Simulation summary

Within LAK on r2SCAN geometries, an O atom (bonded to 1 In, 1 Ga and 2 Zn; 3.33 Å from the defect) at an O vacancy holding one H (charge +1; as H on metal; the missing O was bonded to 2 In and 1 Zn; nearest metals In at 1.9 Å, In at 2.0 Å, In at 3.2 Å, Zn at 3.4 Å and In at 3.4 Å) in InGaZnO4 in a low-density amorphous state at 5.53 g/cm³ (remark: such values missed their lab check; a learned potential made the glass; includes a lasting rearrangement of the glass) is found to have a ¹⁷O QCC (C_Q) of 2.61 MHz.